Mg3Cd3S5Se [Pm], neutral Cd-on-Mg antisite (site 2 of 3), 24-atom cell, from the pure elements / PET-OMat-S (machine-learned potential) / E_f: 1.53 eV
Sc4RhPd2In [R-3m], neutral antisite In on the Pd sublattice (In_Pd), 32-atom host supercell, chemical potentials taken from the elemental phases / r²SCAN+rVV10 / E_f: 0.94 eV
MgZn3Si2O8 [Imm2], neutral O vacancy (V_O) (next to 1 Mg, 2 Si and 1 Zn), 28-atom host supercell, chemical potentials taken from the elemental phases / GGA-PBEsol / E_f: 5.71 eV
Ti2Mo6CN3 [C2], neutral Mo-on-Ti antisite, 36-atom cell, from the pure elements / GGA-PBEsol / E_f: 1.32 eV
RhBi4 [C2/m], neutral interstitial N atom (N_i), 30-site supercell, μ_Rh at the Rh-rich limit / optPBE-vdW (remark: doubtful: it includes the strain energy of another functional's geometry) / E_f: 2.04 eV
MgPd4In3 [I4/mmm], neutral antisite Pd on the Mg sublattice (Pd_Mg), 32-atom host supercell, chemical potentials taken from the elemental phases / optB88-vdW (remark: doubtful: it includes the strain energy of another functional's geometry) / E_f: 0.80 eV
BaSrPt8B2 [P6/mmm], neutral Pt vacancy (V_Pt) (13-fold site), 36-atom host supercell, chemical potentials taken from the elemental phases / r²SCAN / E_f: 1.81 eV
AgCu2SbSe4 [I-42m], neutral antisite Ag on the Se sublattice (Ag_Se), 32-atom host supercell, chemical potentials taken from the elemental phases / r²SCAN / E_f: 1.23 eV